First-principles data

Within GGA-PBEsol, the V_Re⁰ defect in tetragonal Na2Re2AsP (P4mm) (under +3% of biaxial strain in the (001) plane, 24-atom cell) is found to have a mean density of states in a window of roughly ±0.4 eV centred on E_F of 0.543 states/eV per atom.

Within LAK, the V_Ge⁰ defect (site 3 of 5) in monoclinic SnSi4Ge5 (Cm) (30-atom cell) is found to have a mean density of states in a window of roughly ±0.4 eV centred on E_F of 0.169 states/eV per atom.

Within r²SCAN, monoclinic Hf2Zr2SiN3 (C2/m) (remark: doubtful: the cells may differ in a second way, such as a distortion that only some of them made, so their differences needn't come from the stated change) is found to have a mean density of states in a window of roughly ±0.4 eV centred on E_F of 0.401 states/eV per atom.

Within LDA, HfZrTiN3 (P3m1) (under +1.5% of biaxial strain in the (0001) plane) is found to have a mean density of states in a window of roughly ±0.4 eV centred on E_F of 0.338 states/eV per atom.

monoclinic W2ReS6 (Cm) was studied in PBE+D3(BJ) (remark: doubtful), where its mean density of states in a window of roughly ±0.4 eV centred on E_F equals 0.391 states/eV per atom.

Within LDA, the Au_Ag defect in cubic Lu2AgTl (Fm-3m) (25% Au) is found to have a mean density of states in a window of roughly ±0.4 eV centred on E_F of 0.720 states/eV per atom.

Within LDA, the V_Si⁰ defect (site 4 of 6) in trigonal Si2CGe (P3m1) (36-atom cell) is found to have a mean density of states in a window of roughly ±0.4 eV centred on E_F of 0.161 states/eV per atom.

Within GGA-PBEsol, C15 HfW2 is found to have a mean density of states in a window of roughly ±0.4 eV centred on E_F of 0.447 states/eV per atom.

Within GGA-PBEsol, a neutral Zr vacancy in ZrTa5C6 (P-3m1) (48-atom cell) (remark: doubtful) is found to have a mean density of states in a window of roughly ±0.4 eV centred on E_F of 0.270 states/eV per atom.

rhombohedral Ti3InO6 (R3) was studied in GGA-PBE, where its mean density of states in a window of roughly ±0.4 eV centred on E_F equals 0.563 states/eV per atom, its spin polarisation near the Fermi level equals 65.78 %, its highest spin moment of any atom equals 0.694 Bohr magnetons and its formation energy referenced to the R-3c phases of In2O3 and Ti2O3 equals 91.48 meV/atom.

Ga2NAs (R3m) was studied in r²SCAN, where its mean density of states in a window of roughly ±0.4 eV centred on E_F equals 0.123 states/eV per atom.

Within vdW-DF-C09, the V_Ni⁰ defect in rhombohedral RuNiGe4 (R-3m) (24-atom cell) is found to have a mean density of states in a window of roughly ±0.4 eV centred on E_F of 0.443 states/eV per atom.

Within GGA-PBE, the V_Ti⁰ defect (site 2 of 2) in orthorhombic Ti2SiGe (Pmmm) (under -1.2% of biaxial strain in the (100) plane (on the ordered crystal's own axes), 32-atom cell) is found to have a mean density of states in a window of roughly ±0.4 eV centred on E_F of 0.689 states/eV per atom.

The Pb_Cu defect in rhombohedral CuGaTe2 (R3m) (1 in 7) was studied in GGA-PBEsol, where its mean density of states in a window of roughly ±0.4 eV centred on E_F equals 0.265 states/eV per atom.

The Ta_Hf defect in orthorhombic Hf2TiN3 (Immm) (25% Ta) was studied in vdW-DF-cx, where its mean density of states in a window of roughly ±0.4 eV centred on E_F equals 0.381 states/eV per atom.

The V_Si⁰ defect (next to 1 Mo, 5 Si and 4 W) in orthorhombic W2MoSi6 (Fmmm) (27-atom cell) was studied in r²SCAN, where its mean density of states in a window of roughly ±0.4 eV centred on E_F equals 0.345 states/eV per atom.

Within MS2, the Br_S defect in hexagonal Hf2S (P63/mmc) (1 in 8) is found to have a mean density of states in a window of roughly ±0.4 eV centred on E_F of 0.479 states/eV per atom.

The V_Nb⁰ defect in hexagonal TaNbS2Se2 (P-6m2) (24-atom cell) was studied in LDA, where its mean density of states in a window of roughly ±0.4 eV centred on E_F equals 0.630 states/eV per atom.

Within GGA-PBEsol, Li7Mg (Im-3m) is found to have a mean density of states in a window of roughly ±0.4 eV centred on E_F of 0.460 states/eV per atom and a maximum phonon frequency at Γ (simulation cell) of 332.3 cm⁻¹.

K2NiF4-type Sr2VO4 was studied in GGA-PBEsol, where its mean density of states in a window of roughly ±0.4 eV centred on E_F equals 0.295 states/eV per atom, its spin polarisation near the Fermi level equals 70.39 % and its highest spin moment of any atom equals 0.595 Bohr magnetons.

The N_C defect (site 1 of 6) in monoclinic HfTaC2 (Cm) (16.7% N) was studied in r²SCAN, where its mean density of states in a window of roughly ±0.4 eV centred on E_F equals 0.263 states/eV per atom.

A neutral Si-on-Ti antisite in HfTiSi4 (Amm2) (30-atom cell) was studied in GGA-PBEsol, where its mean density of states in a window of roughly ±0.4 eV centred on E_F equals 0.270 states/eV per atom.

Within GGA-PBEsol, Hf substituting for Zr (next to 5 C and 1 N) in Zr2CN (P4/mmm) (8.33% Hf) is found to have a mean density of states in a window of roughly ±0.4 eV centred on E_F of 0.247 states/eV per atom.

Within r²SCAN, tetragonal Zn4ZrP2As2 (P4/mmm) is found to have a mean density of states in a window of roughly ±0.4 eV centred on E_F of 0.137 states/eV per atom.